Simulation summary

- rhombohedral HfLa2CaO6 in R3, #146: r²SCAN formation energy relative to the convex hull 27 meV/atom, cohesive energy per atom 6.99 eV per atom, density 6.63 g cm⁻³, formation energy with SOC -3.657 eV per atom
- tetragonal MnFr3Cl5 in I4/mcm, #140: r2SCAN+U+rVV10 Mn–Cl nearest-neighbor distance 2.36 Å, Fr–Cl nearest-neighbor distance 3.46 Å
- orthorhombic Zn4IrCa in Pmma, #51: r²SCAN wavelength of the reflectance dip 410 nm, reflectance R(λ_dip) 41 %
- CoVO3 in P-1: r2SCAN+U DOS effective mass md* of the conduction band 14 m_e, effective density of states in the conduction band at 300 K 1.4e+21 cm⁻³, energy of the next same-spin conduction band above the lowest conduction band 0.04 eV, effective mass of holes 17 m_e, hole DOS effective mass 20 m_e, VB effective density of states at 300 K 2.2e+21 cm⁻³
- LaAgGa in C2/m: r²SCAN PDOS(EF) of lanthanum 5d orbitals per eV per atom of La 0.84, PDOS(EF) of lanthanum 4f orbitals per eV per atom of La 0.096, PDOS(EF) of silver 4d orbitals per eV per atom of Ag 0.055, PDOS(EF) of gallium 4s orbitals per eV per atom of Ga 0.022, PDOS(EF) of gallium 4p orbitals per eV per atom of Ga 0.50
- cubic ordered Ca2Ga0.5Al0.5 in F-43m, #216: r²SCAN ΔHf -0.3 eV per atom
- orthorhombic Rb2Te2 in Pbam, #55: r2SCAN+rVV10 hydrostatic pressure coefficient of the energy gap 46.4 meV/GPa, computed V(dE_g/dV) -0.79 eV, computed direct-gap volume deformation potential aV -1.01 eV, bulk modulus 17.1 GPa
- orthorhombic NbScEu2O7 in Imma, #74: r²SCAN formation energy relative to the convex hull 7 meV/atom, cohesive energy per atom 6.48 eV per atom, density 6.44 g cm⁻³
- La3In4Si in I4/mcm: r²SCAN reflectivity for light of wavelength 450 nm 52 %, reflectivity for light of wavelength 550 nm 51 %, reflectivity for light of wavelength 633 nm 50 %, reflectivity for light of wavelength 650 nm 50 %
- rhombohedral NpU3Cs3S8 in R-3m, #166: r2SCAN+rVV10 size of the spin moment per uranium atom with spin-orbit interaction included 2.23 μB, size of the spin moment per neptunium atom with spin-orbit interaction included 3.44 μB, net spin moment with SOC 11.52 μB per formula unit
- monoclinic LaTlBr4 in C2/c, #15: r2SCAN+rVV10 energy offset between the first and second valence bands 0.00 eV
- tetragonal SnNbRu2 in I4/mmm, #139: r²SCAN mean interband ε″ (800–2500 nm) 13